Calculated properties

## WSTe in Imm2, free-standing 2D crystal, 2-layer slab
r2SCAN+D3(BJ) results
average distance from each atom to its closest neighbor: 2.504 Å
z_max − z_min of the atomic positions: 10.60 Å
mean interlayer spacing ⟨d⟩: 6.814 Å

## VGaO2 in R-3m
r²SCAN results
N(E) within ~0.2 eV of E_F: 0.652 states/eV per atom
average Fermi velocity: 2.888 10⁵ m/s

## GeSe in P6₃/mmc
LDA results
N(E) within ~0.4 eV of E_F: 0.209 states/eV per atom

## La₃NiInS₇ in P6₃
GAM results
remark: not the ground state
largest local magnetic moment (spin contribution): 1.209 Bohr magnetons

## Sr₂Rh₄Sn₃Bi in P4̄m2, neutral Sn on the Rh site (site 2 of 3), 30-atom supercell
r²SCAN results
mean radial shift ⟨Δr⟩ of the defect's first neighbours (negative if inward): 0.180 Å
maximum atomic displacement in the host lattice: 0.184 Å

## ZnSnPBi in Cc
PBEsol results
average volume per atom: 27.4 Å³ per atom

## Y₅ScSb₆ in C2/m, Sn replacing Sb (site 2 of 2), 1-in-18 replacement
BLYP results
remark: doubtful: it includes the strain energy of another functional's geometry
energy of substitution: 1.39 eV

## La2WO6 in P21/c, neutral La vacancy, 36-atom cell
CAM-B3LYP results
computed largest eigenvalue gap in the neighborhood of the Fermi level: 5.612 eV
computed ε(lowest unoccupied) − ε(highest occupied): 5.612 eV
net spin magnetisation per cell: 1 Bohr magnetons
largest local magnetic moment (spin contribution): 0.786 Bohr magnetons